Relaxed structures from a DFT study of these cases:
- an N vacancy with added F near the interface of Si3N4 on the polar faces of GaN
- an N vacancy near the interface of Si3N4 on the polar faces of GaN

They can include metastable forms and reference structures, such as a clean host or a free molecule. Learned potentials proposed many of the starting structures, and made any amorphous part.

A periodic cell (FGa75H21N145Si50, charge +2), relaxed in r2SCAN:
292
Lattice="11.4786 0 0 -0.4415 11.4701 0 -0.2932 -0.2245 23.9293" pbc="T T T"
H 7.188 10.339 0.034
N 10.185 1.228 0.461
N 9.18 4.388 0.705
N 0.005 6.557 0.675
N 1.709 0.424 0.838
N 7.009 1.959 0.798
N 6.131 4.985 0.767
N 10.554 9.614 0.797
N 4.347 11.105 0.835
N 3.865 2.728 0.853
N 0.772 3.55 0.858
N 3.05 5.779 0.859
N 8.308 7.351 0.921
N 5.265 8.08 0.898
N 2.173 8.847 0.876
N 7.435 10.403 1.014
Ga 8.747 2.489 1.271
Ga 9.25 10.959 1.319
Ga 0.426 1.663 1.378
Ga 5.715 3.171 1.423
Ga 4.744 6.265 1.42
Ga 1.785 7.022 1.416
Ga 10.127 7.832 1.394
Ga 0.851 10.179 1.398
Ga 6.563 0.28 1.497
Ga 3.389 0.907 1.465
Ga 2.593 4.088 1.479
Ga 10.94 4.824 1.482
Ga 7.846 5.56 1.469
Ga 3.924 9.341 1.508
Ga 7.002 8.614 1.553
N 0.361 1.734 3.345
N 8.798 2.501 3.28
N 10.101 7.842 3.338
N 9.224 10.934 3.297
N 6.543 0.199 3.431
N 3.477 0.95 3.412
N 5.661 3.26 3.376
N 2.571 4.001 3.416
N 10.963 4.812 3.383
N 7.874 5.547 3.384
N 4.81 6.315 3.385
N 1.691 7.082 3.382
N 3.91 9.365 3.424
N 0.815 10.122 3.369
N 7.003 8.61 3.458
Ga 1.685 0.446 3.989
Ga 10.094 1.231 3.99
Ga 7.018 2 3.974
Ga 3.905 2.735 4.027
Ga 0.807 3.498 4.011
Ga 9.201 4.262 3.999
Ga 6.101 5.032 4.019
Ga 3.025 5.803 3.995
Ga -0.058 6.592 4.031
Ga 8.344 7.331 4.023
Ga 2.121 8.861 4.024
Ga 10.53 9.646 3.979
Ga 7.464 10.42 4.007
Ga 5.23 8.082 4.051
Ga 4.345 11.157 4.056
N 7.003 1.992 5.938
N 9.202 4.276 5.944
N 10.52 9.647 5.935
N 1.681 0.458 5.96
N 10.087 1.225 5.953
N 3.897 2.746 5.978
N 0.802 3.509 5.962
N 6.109 5.036 5.959
N 3.015 5.804 5.954
N -0.079 6.58 5.974
N 8.331 7.341 5.96
N 5.221 8.094 5.984
N 2.121 8.874 5.971
N 7.451 10.411 5.957
N 4.337 11.16 6
Ga 6.558 0.209 6.578
Ga 3.438 0.968 6.601
Ga 0.371 1.731 6.612
Ga 8.76 2.494 6.58
Ga 5.668 3.25 6.579
Ga 2.568 4.023 6.589
Ga 10.967 4.785 6.587
Ga 7.874 5.554 6.564
Ga 4.779 6.301 6.586
Ga 1.701 7.084 6.584
Ga 10.088 7.879 6.591
Ga 6.995 8.623 6.563
Ga 3.888 9.367 6.589
Ga 0.799 10.151 6.6
Ga 9.211 10.914 6.597
N 6.542 0.198 8.545
N 8.75 2.505 8.531
N 5.656 3.248 8.534
N 10.971 4.787 8.543
N 7.864 5.569 8.505
N 4.777 6.293 8.534
N 1.696 7.087 8.53
N 10.082 7.909 8.543
N 6.981 8.628 8.507
N 3.88 9.353 8.532
N 3.43 0.971 8.566
N 0.373 1.734 8.589
N 2.559 4.021 8.55
N 0.798 10.152 8.573
N 9.205 10.919 8.559
Ga 9.184 4.303 9.124
Ga 6.112 5.029 9.145
Ga -0.086 6.601 9.105
Ga 8.309 7.358 9.11
Ga 5.224 8.082 9.115
Ga 4.313 11.139 9.108
Ga 1.68 0.444 9.234
Ga 10.071 1.237 9.177
Ga 6.986 1.989 9.151
Ga 3.887 2.762 9.168
Ga 0.815 3.519 9.223
Ga 3.006 5.803 9.165
Ga 2.115 8.864 9.177
Ga 7.438 10.393 9.151
Ga 10.527 9.681 9.251
N -0.116 6.637 11.028
N 8.299 7.385 11.035
N 10.051 1.262 11.121
N 6.983 1.974 11.117
N 3.882 2.762 11.143
N 9.164 4.344 11.062
N 6.111 5.002 11.104
N 2.996 5.801 11.114
N 5.226 8.054 11.058
N 2.119 8.842 11.135
N 7.426 10.389 11.121
N 4.269 11.096 11.062
N 1.693 0.428 11.247
N 0.805 3.534 11.237
N 10.53 9.747 11.288
Ga 6.486 0.163 11.613
Ga 10.928 4.871 11.627
Ga 3.475 0.964 11.654
Ga 8.75 2.566 11.692
Ga 5.664 3.23 11.73
Ga 7.838 5.633 11.708
Ga 4.775 6.271 11.702
Ga 1.64 7.043 11.696
Ga 10.04 7.914 11.695
Ga 6.964 8.601 11.698
Ga 3.906 9.288 11.675
Ga 0.33 1.719 11.832
Ga 9.118 11.013 11.821
Ga 2.583 4.061 11.882
Ga 0.887 10.097 11.963
N 6.126 0.009 13.444
H 3.89 1.167 13.434
H 0.215 1.475 13.374
N 8.87 2.943 13.572
N 10.736 5.212 13.584
N 8.022 5.796 13.642
N 4.969 6.142 13.621
N 1.353 7.09 13.605
N 9.925 7.844 13.612
N 6.921 8.341 13.621
N 4.003 8.718 13.673
N 9.015 0.019 13.838
N 5.546 3.104 13.793
N 2.96 4.232 13.754
N 1.469 9.765 13.906
H -0.056 4.555 13.982
H 6.522 3.255 14.065
Si 9.083 4.581 14.076
Si -0.258 6.866 14.14
H 4.167 9.648 14.088
Si 8.328 7.443 14.16
Si 5.416 7.668 14.22
Si 5.252 1.244 14.294
H 0.382 2.621 14.348
Si 4.562 4.638 14.306
Si 2.348 8.301 14.29
H 9.288 10.985 14.424
Si 6.959 11.125 14.495
Si 8.835 1.669 14.701
N 0.525 3.328 15.081
Si 2.162 3.808 15.183
N 7.26 1.311 15.338
Si 0.781 10.433 15.26
N 1.561 0.603 15.591
N 9.217 4.344 15.743
N 10.553 10.656 15.664
N 4.726 0.495 15.815
N 3.298 2.637 15.801
N 10.091 1.787 15.889
N 5.494 7.877 15.937
N 8.361 7.863 15.879
N 4.729 4.739 16.048
N -0.24 6.963 15.966
N 2.665 7.845 15.974
N 6.758 10.372 15.98
Si 10.584 3.392 16.109
Si -0.084 0.777 16.276
Si 3.074 1.053 16.275
N 1.968 5.117 16.339
H 9.059 5.102 16.393
Si 6.924 8.735 16.463
Si 6.434 0.505 16.677
N 1.017 9.597 16.829
Si 4.512 3.224 16.868
Si 9.71 7.637 16.904
Si 1.182 7.937 16.904
Si 4.107 7.957 16.939
Si 0.498 5.522 17.067
Si 3.471 5.296 17.173
Si -0.528 10.186 17.297
N 5.76 2.175 17.553
N 11.087 4.103 17.557
H 6.594 2.764 17.658
F 4.156 9.35 17.701
H 6.937 6.059 17.843
N 2.741 1.231 17.942
N -0.118 0.308 18.002
N 9.521 6.403 18.042
N 10.175 8.919 18.012
N 3.968 6.646 18.068
N 3.556 3.899 18.156
N 0.767 6.811 18.209
N 7.068 8.842 18.166
N 7.097 0.311 18.306
H 2.446 0.407 18.449
Si 8.053 6.021 18.807
Si 2.763 2.628 18.942
Si 7.448 10.392 18.929
Si 10.136 3.909 19.063
N 9.73 2.237 19.155
Si 10.813 6.608 19.224
Si 5.931 1.236 19.277
H 8.731 2.197 19.334
N 8.452 4.463 19.39
Si 10.432 0.696 19.455
N 9.054 10.684 19.576
Si 6.569 8.155 19.72
Si 4.295 6.317 19.793
N 2.045 8.696 19.846
Si 10.183 9.314 19.8
N -0.319 5.074 19.909
N 5.055 -0.131 19.999
N 1.429 3.014 19.995
N 3.975 2.198 20.068
N 5.452 4.932 20.124
N 7.634 6.923 20.221
N 6.472 2.544 20.316
N 10.14 7.705 20.331
N 4.955 7.921 20.261
N 6.714 9.763 20.357
Si 7.156 4.114 20.458
N 2.609 5.877 20.467
N 2.198 0.297 20.568
Si 1.215 4.651 20.649
Si 4.936 3.386 20.737
Si 1.878 7.389 20.781
Si 1.703 10.043 20.794
Si 3.843 0.666 20.864
Si 4.852 9.726 20.883
N -0.061 9.926 20.859
Si 1.197 1.593 21.096
N 11.049 0.971 21.168
H -0.418 10.801 21.258
Si 8.854 7.355 21.455
N 3.237 9.942 21.815
Si 7.375 10.091 21.941
H 0.243 8.295 21.963
N 0.767 7.421 22.096
N 8.422 0.296 22.157
N 7.374 4.338 22.186
N 0.761 4.809 22.335
N 8.389 8.765 22.262
N 4.53 3.66 22.383
N 9.594 5.987 22.384
N 4.182 0.971 22.511
Si 9.849 1.262 22.538
N 10.136 3.033 22.533
N 5.641 10.139 22.464
H 7.633 0.792 22.59
N 1.728 2.307 22.568
H 5.499 6.137 22.56
Si -0.176 6.171 22.841
Si 8.979 4.377 22.87
Si 5.79 4.744 22.956
Si 4.165 10.861 23.036
Si 3.477 2.419 23.069
Si 0.405 3.332 23.071
H 10.176 9.364 23.705
H 7.983 7.26 23.837
H 5.003 7.911 23.808
H 1.922 8.597 23.785

A periodic cell (FGa75H21N145Si50), relaxed in r2SCAN:
292
Lattice="11.4786 0 0 -0.4415 11.4701 0 -0.2932 -0.2245 23.9293" pbc="T T T"
H 7.226 10.295 0.023
N 10.16 1.222 0.451
N 0.029 6.62 0.54
N 9.184 4.39 0.692
N 1.684 0.422 0.842
N 6.994 1.953 0.797
N 3.842 2.699 0.842
N 0.763 3.557 0.837
N 6.131 4.971 0.775
N 2.164 8.846 0.826
N 10.535 9.626 0.777
N 4.301 11.075 0.785
N 3.056 5.765 0.863
N 8.301 7.345 0.923
N 5.261 8.066 0.893
N 7.413 10.393 1.01
Ga 8.739 2.487 1.252
Ga 10.131 7.829 1.34
Ga 9.229 10.962 1.31
Ga 6.525 0.262 1.449
Ga 0.402 1.67 1.357
Ga 5.692 3.159 1.409
Ga 10.952 4.867 1.416
Ga 4.748 6.252 1.415
Ga 1.779 7.018 1.359
Ga 0.837 10.172 1.379
Ga 3.371 0.889 1.453
Ga 2.584 4.073 1.46
Ga 7.847 5.551 1.459
Ga 3.912 9.324 1.491
Ga 6.995 8.603 1.554
N 0.35 1.734 3.334
N 8.79 2.498 3.269
N 10.962 4.825 3.336
N 1.685 7.08 3.346
N 10.099 7.838 3.304
N 9.213 10.929 3.291
N 6.526 0.188 3.401
N 3.468 0.939 3.404
N 5.649 3.252 3.369
N 2.565 3.994 3.404
N 7.869 5.543 3.378
N 4.808 6.309 3.383
N 3.902 9.354 3.41
N 0.808 10.114 3.355
N 6.995 8.604 3.458
Ga 1.674 0.442 3.979
Ga 10.085 1.228 3.982
Ga 7.006 1.989 3.955
Ga 3.894 2.727 4.023
Ga 0.796 3.504 3.991
Ga 9.205 4.262 3.977
Ga 6.096 5.024 4.016
Ga 3.016 5.799 3.978
Ga -0.06 6.595 4.011
Ga 8.345 7.327 4.012
Ga 2.113 8.852 4.014
Ga 10.523 9.637 3.966
Ga 7.45 10.418 3.999
Ga 5.223 8.074 4.053
Ga 4.336 11.148 4.051
N 10.082 1.217 5.944
N 6.996 1.983 5.926
N 0.797 3.509 5.947
N 9.204 4.273 5.926
N 3.01 5.801 5.943
N 10.516 9.638 5.926
N 1.677 0.451 5.954
N 3.89 2.739 5.976
N 6.104 5.031 5.958
N -0.079 6.578 5.958
N 8.331 7.338 5.953
N 5.216 8.088 5.986
N 2.118 8.867 5.963
N 7.443 10.406 5.951
N 4.332 11.153 5.995
Ga 6.552 0.203 6.586
Ga 3.435 0.96 6.609
Ga 0.367 1.73 6.607
Ga 8.755 2.491 6.571
Ga 5.663 3.243 6.582
Ga 2.563 4.022 6.593
Ga 10.966 4.786 6.589
Ga 7.873 5.548 6.562
Ga 4.77 6.295 6.597
Ga 1.698 7.077 6.59
Ga 10.089 7.871 6.598
Ga 6.992 8.616 6.572
Ga 3.883 9.361 6.6
Ga 0.794 10.143 6.605
Ga 9.206 10.905 6.597
N 8.749 2.501 8.517
N 5.654 3.243 8.533
N 10.974 4.79 8.541
N 7.864 5.562 8.5
N 4.767 6.287 8.545
N 1.697 7.081 8.531
N 10.087 7.898 8.546
N 6.979 8.619 8.516
N 3.877 9.35 8.54
N 6.54 0.192 8.55
N 3.433 0.964 8.573
N 0.373 1.733 8.578
N 2.56 4.022 8.554
N 0.797 10.141 8.575
N 9.203 10.906 8.554
Ga 9.188 4.298 9.133
Ga -0.076 6.599 9.144
Ga 8.315 7.348 9.129
Ga 5.217 8.078 9.142
Ga 4.314 11.129 9.142
Ga 1.675 0.439 9.241
Ga 10.069 1.228 9.174
Ga 6.989 1.986 9.161
Ga 3.885 2.76 9.187
Ga 0.814 3.517 9.239
Ga 6.112 5.025 9.156
Ga 2.994 5.802 9.208
Ga 2.115 8.852 9.208
Ga 7.438 10.386 9.174
Ga 10.526 9.67 9.274
N 8.31 7.37 11.044
N 10.049 1.246 11.102
N 6.992 1.976 11.115
N 9.175 4.334 11.058
N 6.114 4.998 11.107
N -0.092 6.638 11.063
N 5.216 8.05 11.079
N 7.426 10.382 11.139
N 4.276 11.085 11.098
N 1.689 0.428 11.236
N 3.883 2.759 11.159
N 0.808 3.533 11.233
N 2.98 5.803 11.158
N 2.121 8.829 11.154
N 10.533 9.734 11.296
Ga 6.497 0.169 11.652
Ga 3.466 0.957 11.66
Ga 8.769 2.555 11.71
Ga 5.673 3.226 11.75
Ga 10.934 4.87 11.669
Ga 7.85 5.614 11.736
Ga 4.773 6.258 11.728
Ga 10.051 7.897 11.749
Ga 6.968 8.584 11.716
Ga 3.893 9.273 11.749
Ga 0.321 1.722 11.842
Ga 1.639 7.057 11.82
Ga 9.129 11.006 11.848
Ga 2.574 4.054 11.938
Ga 0.894 10.095 11.988
H 0.178 1.501 13.362
N 6.18 0.114 13.487
H 3.843 1.153 13.456
N 8.954 2.907 13.572
N 10.751 5.208 13.588
N 4.968 6.111 13.634
N 9.916 7.817 13.644
N 6.917 8.273 13.605
N 8.034 5.736 13.657
N 1.337 7.173 13.742
N 4.001 8.7 13.738
N 5.549 3.096 13.793
N 2.955 4.219 13.804
N 9.087 -0.002 13.855
N 1.569 9.887 13.851
H -0.048 4.545 14.027
H 6.526 3.221 14.084
Si 9.127 4.544 14.105
Si 8.321 7.394 14.178
Si 5.419 7.636 14.227
H 4.207 9.617 14.162
Si 5.177 1.276 14.308
Si 4.561 4.612 14.335
Si -0.283 6.846 14.273
H 9.326 10.903 14.399
H 0.455 2.628 14.481
Si 2.314 8.401 14.454
Si 7.008 11.207 14.55
Si 8.96 1.679 14.759
N 0.522 3.45 15.086
Si 1.065 10.748 15.19
Si 2.171 3.814 15.273
N 1.422 0.961 15.399
N 7.444 1.322 15.429
N -0.595 10.488 15.717
N 3.31 2.58 15.834
N 9.213 4.25 15.767
N 4.854 0.628 15.86
N 5.52 7.834 15.929
N 8.333 7.807 15.878
N 10.187 1.763 15.96
N -0.445 6.772 16.019
N 6.788 10.353 15.971
N 4.739 4.702 16.065
Si 10.656 3.408 16.179
N 2.635 8.141 16.207
Si -0.042 0.68 16.324
Si 2.985 0.933 16.362
H 9.05 5.02 16.404
N 1.982 5.21 16.4
Si 6.945 8.717 16.445
N 2.21 10.653 16.541
Si 6.482 0.578 16.675
Si 4.5 3.172 16.893
Si 9.689 7.537 16.898
Si 4.178 7.942 16.96
Si 0.508 5.739 17.129
Si 3.495 5.296 17.19
Si -0.309 9.965 17.328
Si 1.838 9.245 17.448
N 5.798 2.202 17.632
N -0.374 4.184 17.609
H 6.574 2.855 17.794
H 6.785 5.992 17.845
F 4.389 9.304 17.789
N 10.067 8.878 17.94
N -0.072 0.151 18.023
N 2.587 1.37 17.978
N 9.37 6.351 18.082
N 4.038 6.635 18.074
N 3.579 3.914 18.177
N 7.056 8.796 18.16
N 7.137 0.293 18.306
H 2.194 0.595 18.486
N 0.584 6.758 18.561
H 8.817 2.033 18.679
Si 7.907 5.931 18.798
Si 7.433 10.34 18.91
Si 2.679 2.727 18.962
Si 10.095 3.841 19.043
N 9.736 2.147 19.099
Si 5.995 1.193 19.271
N 8.343 4.352 19.334
Si 10.552 6.484 19.349
N 2.097 8.864 19.294
Si 10.435 0.609 19.425
N 9.006 10.639 19.589
Si 6.504 8.111 19.697
Si 10.084 9.247 19.655
Si 4.261 6.262 19.808
Si 1.6 7.273 19.909
N 5.009 -0.097 19.954
N 1.298 3.023 19.983
N 10.929 4.961 20.066
N 3.786 2.285 20.179
N 5.419 4.888 20.172
N 2.55 5.845 20.246
N 7.489 6.829 20.236
N 9.898 7.719 20.328
N 4.894 7.899 20.258
N 6.647 9.736 20.328
N 6.382 2.479 20.377
N 2.152 0.289 20.527
Si 7.115 4.032 20.468
Si 1.119 4.647 20.615
N -0.031 9.843 20.6
Si 1.712 10.033 20.568
Si 3.787 0.707 20.805
Si 4.876 3.364 20.768
Si 4.788 9.686 20.82
Si 1.147 1.58 21.069
H -0.397 10.648 21.125
N 11.017 0.903 21.162
Si 8.688 7.331 21.47
H 0.171 8.215 21.518
N 0.713 7.351 21.558
N 3.148 9.854 21.665
Si 7.272 10.06 21.925
N 8.371 0.254 22.173
N 7.365 4.286 22.193
N 0.775 4.816 22.325
N 8.201 8.701 22.328
N 4.523 3.626 22.431
N 9.546 5.995 22.367
N 5.535 10.106 22.418
N 4.097 0.913 22.48
Si 9.819 1.232 22.5
N 10.126 3.012 22.523
H 7.593 0.768 22.607
N 1.689 2.286 22.551
H 5.501 6.108 22.571
Si -0.161 6.225 22.642
Si 8.977 4.373 22.846
Si 3.437 2.383 23.048
Si 0.388 3.337 23.044
Si 5.787 4.712 22.959
Si 4.057 10.799 22.964
H 1.927 8.617 23.733
H 10.171 9.384 23.685
H 7.953 7.282 23.841
H 5.005 7.898 23.802

A periodic cell (FGa75H21N145Si50, charge +2), relaxed in HSE06:
292
Lattice="11.4786 0 0 -0.4415 11.4701 0 -0.2932 -0.2245 23.9293" pbc="T T T"
H 7.219 10.291 0.032
N 10.176 1.22 0.46
N 0.034 6.598 0.558
N 9.193 4.389 0.692
N 7.005 1.948 0.809
N 3.859 2.701 0.839
N 0.777 3.547 0.837
N 6.138 4.967 0.774
N 2.171 8.841 0.848
N 10.547 9.619 0.796
N 4.315 11.071 0.787
N 1.697 0.419 0.852
N 3.061 5.763 0.871
N 8.313 7.343 0.926
N 5.27 8.064 0.907
N 7.424 10.387 1.014
Ga 8.745 2.485 1.272
Ga 9.239 10.953 1.329
Ga 0.418 1.663 1.377
Ga 5.706 3.156 1.425
Ga 10.961 4.847 1.434
Ga 4.753 6.25 1.429
Ga 1.79 7.014 1.384
Ga 10.137 7.829 1.367
Ga 0.847 10.171 1.401
Ga 6.542 0.258 1.47
Ga 3.382 0.888 1.463
Ga 2.597 4.071 1.473
Ga 7.854 5.551 1.468
Ga 3.921 9.32 1.508
Ga 7.005 8.599 1.57
N 0.357 1.732 3.345
N 8.798 2.497 3.278
N 10.968 4.82 3.346
N 10.106 7.835 3.321
N 9.219 10.928 3.303
N 6.534 0.187 3.414
N 3.476 0.939 3.41
N 5.657 3.252 3.377
N 2.571 3.992 3.412
N 7.876 5.541 3.383
N 4.813 6.307 3.392
N 1.69 7.078 3.36
N 3.908 9.355 3.422
N 0.814 10.114 3.371
N 7.003 8.601 3.47
Ga 1.683 0.441 3.992
Ga 10.092 1.227 3.994
Ga 7.013 1.988 3.967
Ga 3.901 2.725 4.032
Ga 0.804 3.501 4.004
Ga 9.21 4.261 3.989
Ga 6.103 5.024 4.025
Ga 3.023 5.797 3.99
Ga -0.054 6.59 4.025
Ga 8.351 7.325 4.026
Ga 2.119 8.851 4.027
Ga 10.529 9.637 3.981
Ga 7.457 10.415 4.013
Ga 5.229 8.074 4.063
Ga 4.342 11.147 4.063
N 7.001 1.984 5.936
N 9.207 4.274 5.938
N 10.52 9.64 5.941
N 1.68 0.452 5.966
N 10.086 1.219 5.956
N 3.894 2.739 5.985
N 0.8 3.509 5.959
N 6.108 5.032 5.965
N 3.014 5.803 5.954
N -0.075 6.578 5.971
N 8.335 7.339 5.965
N 5.219 8.09 5.995
N 2.121 8.867 5.975
N 7.449 10.407 5.964
N 4.335 11.153 6.008
Ga 6.556 0.203 6.589
Ga 3.437 0.961 6.614
Ga 0.37 1.73 6.614
Ga 8.759 2.492 6.578
Ga 5.668 3.245 6.582
Ga 2.566 4.024 6.595
Ga 10.969 4.786 6.595
Ga 7.876 5.55 6.568
Ga 4.775 6.297 6.6
Ga 1.701 7.08 6.598
Ga 10.092 7.872 6.605
Ga 6.995 8.617 6.577
Ga 3.884 9.36 6.607
Ga 0.799 10.142 6.613
Ga 9.21 10.908 6.606
N 8.75 2.503 8.53
N 5.655 3.246 8.538
N 7.865 5.567 8.509
N 1.698 7.088 8.545
N 6.978 8.623 8.524
N 6.539 0.194 8.556
N 3.43 0.965 8.586
N 0.374 1.733 8.593
N 2.56 4.027 8.559
N 10.974 4.793 8.553
N 4.772 6.293 8.552
N 10.088 7.903 8.56
N 3.873 9.348 8.553
N 0.799 10.142 8.59
N 9.206 10.913 8.57
Ga 9.186 4.302 9.13
Ga -0.075 6.603 9.142
Ga 8.314 7.355 9.126
Ga 5.218 8.082 9.144
Ga 4.314 11.128 9.13
Ga 1.671 0.437 9.244
Ga 10.07 1.235 9.182
Ga 6.986 1.988 9.155
Ga 3.886 2.765 9.173
Ga 0.816 3.52 9.232
Ga 6.112 5.028 9.153
Ga 3 5.808 9.197
Ga 2.113 8.857 9.22
Ga 7.438 10.39 9.168
Ga 10.527 9.675 9.276
N 8.307 7.385 11.05
N 10.051 1.262 11.126
N 6.981 1.975 11.119
N 9.167 4.344 11.062
N 6.112 5.001 11.112
N 2.991 5.812 11.15
N -0.091 6.642 11.07
N 5.217 8.059 11.094
N 7.424 10.391 11.139
N 4.268 11.081 11.092
N 3.881 2.761 11.154
N 0.809 3.537 11.239
N 2.114 8.835 11.192
N 1.685 0.419 11.265
N 10.53 9.745 11.317
Ga 6.486 0.168 11.629
Ga 3.466 0.959 11.619
Ga 10.928 4.872 11.643
Ga 8.752 2.567 11.699
Ga 5.665 3.23 11.736
Ga 7.844 5.631 11.72
Ga 4.778 6.266 11.723
Ga 10.051 7.905 11.734
Ga 6.968 8.599 11.714
Ga 3.893 9.275 11.749
Ga 0.328 1.727 11.84
Ga 1.646 7.046 11.813
Ga 9.118 11.018 11.839
Ga 2.582 4.065 11.9
Ga 0.884 10.09 12.012
H 0.219 1.512 13.39
N 6.128 0.064 13.465
H 3.838 1.177 13.454
N 8.867 2.945 13.571
N 10.733 5.195 13.582
N 8.028 5.788 13.649
N 4.992 6.124 13.636
N 9.936 7.826 13.64
N 6.922 8.324 13.626
N 1.357 7.086 13.749
N 5.531 3.09 13.807
N 2.961 4.259 13.775
N 3.977 8.68 13.781
N 9.02 0.043 13.854
H -0.066 4.541 13.988
N 1.479 9.761 13.997
H 6.509 3.215 14.084
Si 9.089 4.575 14.084
Si -0.281 6.832 14.236
Si 8.334 7.432 14.168
Si 5.431 7.647 14.236
H 4.163 9.605 14.192
Si 5.179 1.259 14.276
Si 4.567 4.631 14.323
H 0.421 2.664 14.401
H 9.282 11.002 14.439
Si 2.312 8.306 14.492
Si 6.962 11.188 14.518
Si 8.862 1.7 14.727
N 0.547 3.385 15.117
Si 2.167 3.887 15.222
Si 0.792 10.459 15.327
N 7.314 1.327 15.387
N 1.552 0.646 15.593
N 10.561 10.682 15.676
N 4.718 0.537 15.819
N 3.298 2.681 15.803
N 9.19 4.322 15.753
N 10.132 1.84 15.893
N 5.565 7.835 15.948
N 8.371 7.873 15.876
N -0.42 6.797 15.997
N 6.734 10.381 15.973
Si 10.609 3.455 16.135
N 4.736 4.749 16.066
Si -0.078 0.808 16.287
Si 3.061 1.1 16.27
N 2.697 8.004 16.253
H 9.049 5.11 16.368
N 1.978 5.211 16.38
Si 6.964 8.748 16.448
Si 6.435 0.525 16.669
Si 4.512 3.233 16.881
Si 9.726 7.59 16.874
N 1.018 9.739 16.942
Si 4.244 7.946 16.988
Si 0.488 5.694 17.056
Si 3.484 5.314 17.191
Si -0.579 10.214 17.302
N 5.757 2.175 17.571
N -0.378 4.204 17.57
H 6.589 2.766 17.668
Si 1.647 8.394 17.692
H 6.88 6.053 17.839
F 4.368 9.33 17.779
N 2.718 1.271 17.933
N -0.169 0.333 18.008
N 10.145 8.914 17.978
N 9.459 6.414 18.075
N 4.033 6.637 18.106
N 3.563 3.91 18.164
N 7.091 8.836 18.162
N 7.104 0.311 18.294
H 2.342 0.464 18.406
N 0.744 6.91 18.403
Si 7.99 6.006 18.809
Si 2.739 2.653 18.938
Si 7.434 10.386 18.915
Si 10.132 3.931 19.034
N 9.728 2.263 19.17
Si 5.958 1.227 19.258
H 8.721 2.23 19.267
Si 10.66 6.603 19.296
N 8.424 4.454 19.381
N 2.052 8.741 19.413
Si 10.405 0.71 19.456
N 9.026 10.694 19.573
Si 6.547 8.148 19.703
Si 10.118 9.315 19.708
Si 4.326 6.269 19.82
N -0.368 5.084 19.941
N 5.043 -0.11 19.963
N 1.369 2.997 19.962
N 3.908 2.237 20.103
N 5.46 4.906 20.16
N 7.554 6.885 20.234
Si 1.682 7.237 20.186
N 6.451 2.526 20.316
N 2.607 5.813 20.317
N 9.986 7.758 20.332
N 4.935 7.913 20.251
N 6.683 9.761 20.337
N 2.186 0.301 20.492
Si 7.149 4.098 20.466
Si 1.195 4.616 20.623
N 0 9.884 20.644
Si 1.738 10.05 20.59
Si 3.823 0.684 20.816
Si 4.931 3.363 20.753
Si 4.833 9.713 20.826
Si 1.175 1.576 21.068
H -0.345 10.724 21.132
N 11.04 0.917 21.171
Si 8.753 7.351 21.471
H 0.221 8.23 21.603
N 0.741 7.351 21.67
N 3.179 9.873 21.653
Si 7.312 10.078 21.937
N 8.397 0.269 22.175
N 7.377 4.311 22.19
N 0.776 4.792 22.306
N 9.58 5.984 22.34
N 8.271 8.731 22.303
N 4.544 3.613 22.401
N 5.565 10.111 22.419
N 4.116 0.914 22.479
Si 9.838 1.236 22.543
N 1.717 2.288 22.538
N 10.139 3.013 22.523
H 7.617 0.779 22.605
H 5.486 6.096 22.563
Si -0.159 6.186 22.696
Si 8.987 4.369 22.858
Si 5.795 4.709 22.966
Si 4.089 10.805 22.979
Si 3.461 2.382 23.055
Si 0.401 3.32 23.051
H 10.179 9.378 23.707
H 7.969 7.273 23.847
H 5.015 7.891 23.82
H 1.932 8.614 23.759
